[HSE06 + spin-orbit coupling] monocalcium gallate (CaGa₂O₄) (Ama2), hole carriers: thermoelectric power (TEP) at 300 K with doping of 1e+18 per cubic centimetre = 550 μV/K, thermoelectric power (TEP) at 300 K with doping of 1e+19 per cubic centimetre = 353 μV/K, thermoelectric power (TEP) at 300 K with doping of 1e+20 per cubic centimetre = 169 μV/K, thermoelectric power (TEP) at 300 K with doping of 1e+21 per cubic centimetre = 50 μV/K
[DFT (r2SCAN)] Zn₂Sn₃O₈ (C2/m), at 600 K: median group velocity of heat-carrying phonons along the direction of lowest thermal conductivity = 2.0 km s⁻¹, median relaxation time τ of the heat carriers in the most thermally resistive direction = 33 ps
[r2SCAN+rVV10] MnV₂Se₄S₂ (R3m), at 300 K: frequency ω at which the normalized cumulative κ_L of 100 nm grains reaches 50% = 87 cm⁻¹, frequency ω at which the normalized cumulative κ_L of 100 nm grains reaches 90% = 156 cm⁻¹
[DFT (r2SCAN)] Cr3SnN (P-4m2): S11 + S12 at 0 K = 5.02 1/TPa, elastic compliance S13 at 0 K = -1.72 1/TPa, elastic compliance S33 at 0 K = 5.92 1/TPa